At the HSE level, a vacancy in diamond-cubic Ge [No. 227] (ground-state structure at each charge state q) (remark: the spin is unsure) shows an ε(-1/-2) − E_VBM at ΔV/V = -1.5% (hydrostatic) of 0.428 eV, an ε(-1/-2) − E_VBM at ΔV/V = +1.5% (hydrostatic) of 0.462 eV, a defect level (-1/-2) above Ev with +2% biaxial strain in the (001) plane, in the energetically preferred orientation of 0.228 eV, a CTL (-1/-2) from the valence band edge at -1% strain, [110] uniaxial loading, most favourable orientation of 0.327 eV and a CTL (-1/-2) from the valence band edge at +1% strain, [110] uniaxial loading, most favourable orientation of 0.367 eV.
According to HSE, interstitial N in alpha-quartz SiO2 [P3221] (in its lowest form at each charge) (remark: the supercell may bias an open shell's anisotropy; not checked against measurements) has an ε(0/-1) − E_VBM at ΔV/V = -1.5% (hydrostatic) of 4.914 eV, an ε(0/-1) − E_VBM at ΔV/V = +1.5% (hydrostatic) of 5.030 eV, a CTL (0/-1) referenced to the valence band edge, -2% in-plane biaxial strain on (001) of 4.893 eV, a CTL (0/-1) referenced to the valence band edge, +2% in-plane biaxial strain on (001) of 5.071 eV, a CTL (0/-1) from the valence band edge at -1% strain, [100] uniaxial loading, most favourable orientation of 4.933 eV and a CTL (0/-1) from the valence band edge at +1% strain, [100] uniaxial loading, most favourable orientation of 4.933 eV.